DFT results

Compound & Space group & System & Theory & Remark & Result \\
\hline
Sc2VW2C5 & P-6m2 & - & DFT-r2SCAN & - & density 8.80 g/cm^3; crystal binding energy relative to isolated atoms 7.13 eV per atom; DOS(E$_{F}$) 0.21 per eV per atom \\
ZnFeOCl$_{3}$ & Pmm2 & - & r²SCAN+U+rVV10 & - & ΔE$_{f}$ -1.4 eV per atom \\
HfAu$_{2}$ & I4/mmm & no spin & DFT-r2SCAN & - & G 34 GPa; Young's modulus E 94 GPa \\
Rb$_{4}$CrTe$_{3}$ & Cmcm & - & DFT-r2SCAN & - & ΔE$_{f}$ -0.9 eV per atom \\
Li2MgMnF6 & R3 & - & DFT-PBE & - & largest local moment 4.16 Bohr magnetons; net magnetization 0.00 T; energy gain of the FM state over the most stable alternative spin configuration -25 meV per magnetic atom \\
MnNb$_{2}$S$_{4}$ & Cc & - & r²SCAN+rVV10 & - & largest local moment 4.14 Bohr magnetons; net magnetization 0.00 T; energy gain of the FM state over the most stable alternative spin configuration -32 meV per magnetic atom \\
sulvanite-type Cu$_{3}$TaSe$_{4}$ & - & - & r²SCAN+D4 & - & magnetization M 0.0 μB per atom \\
Pr$_{2}$BeSi$_{2}$B$_{3}$ & Cmmm & - & DFT-PBE & 4f levels left out & calculated energy band gap 0.0 eV \\
Mg$_{2}$TcO$_{4}$ & Imma & - & DFT-HSE06 & - & ΔE$_{f}$ -2.3 eV per atom \\
Mn5Si3-type Zr$_{5}$Si$_{3}$ & - & - & r²SCAN, from the Fermi surface & - & mean plasma energy ħω_p 2.78 eV \\
CaLaNiSi$_{2}$ & C2/m & - & DFT-r2SCAN & - & calculated energy band gap 0.0 eV \\
KRh$_{2}$Te$_{2}$ & I4/mmm & no spin & r²SCAN+rVV10 & - & calculated energy band gap 0.0 eV \\
RbKMnCl$_{5}$ & P4/mmm & - & r²SCAN+U & - & density 2.48 g/cm^3; energy above the convex hull of competing phases 17 meV/atom \\
BaSr3O4 & Pm-3m & - & DFT-HSE06 & - & calculated energy band gap 3.9 eV \\
LiNi$_{4}$O$_{5}$ & I4/m & - & r²SCAN+U & - & average volume per atom 9 Å^3/atom \\
YbNiAl$_{2}$ & Cmcm & - & the free ion's multiplets & - & 300 K effective moment of the f-block ion in the free-ion limit 4.5 Bohr magnetons \\
RbKMgF$_{4}$ & R3m & - & PBE0 & - & magnetization M 0.0 μB per atom \\
AgBiP$_{2}$Se$_{6}$ & R3 & - & r²SCAN with spin-orbit coupling & - & VBM spin splitting (r2SCAN) 103 meV; CB-edge spin splitting Δ$_{c}$ from r2SCAN 334 meV; valence-band-edge valley splitting calculated with r²SCAN 0.000 meV \\
Na$_{2}$Gd$_{2}$MgS$_{5}$ & Cmcm & - & DFT-PBE & - & ΔE$_{f}$ -1.7 eV per atom \\
ScAlB & P-3m1 & - & DFT-r2SCAN & - & average volume per atom 15 Å^3/atom \\
Pr$_{2}$NiFeO$_{6}$ & P2$_{1}$/c & - & r²SCAN+U & 4f moments left out & largest local moment 3.74 Bohr magnetons; net magnetization 0.60 T; modulus of the electron spin polarization P(E$_{F}$) 100 %; energy gain of the FM state over the most stable alternative spin configuration 10 meV per magnetic atom \\
Rh6Hg2B & P-3m1 & - & DFT-r2SCAN & - & compression modulus 203 GPa \\
Li$_{2}$FeS$_{2}$ & Pc & - & DFT-r2SCAN & - & calculated energy band gap 0.6 eV \\
La$_{10}$Te$_{9}$ & R-3m & - & r²SCAN+rVV10 & - & average volume per atom 35 Å^3/atom \\